Simulation summary

| formula | system | functional | remark | mean nearest-neighbor distance of H [Å] | shortest nearest-neighbor distance of H [Å] | longest nearest-neighbor distance of H [Å] | displacement of H from the lattice site [Å] | mean nearest-neighbor distance of the replaced atom in the undoped host [Å] |
|---|---|---|---|---|---|---|---|---|
| rutile GeO2 (P42/mnm) with H on 1.04% of the O sites (7.5×10²⁰ cm⁻³) | periodic array of neutral dopants, at the undoped r2SCAN lattice, site symmetry mm2 | DFT-r2SCAN | not checked against measurements | 1.972 | 1.854 | 2.209 | 0.12 | 1.888 |